Computed values

Task: estimate the HISS+SOC result for In2NbTi3 in P4/mmm (at 10 GPa).
Answer: theoretical band gap 0.00 eV

Task: estimate the HSE result for Bi2GeSe4 in R3m.
Answer: theoretical band gap 0.43 eV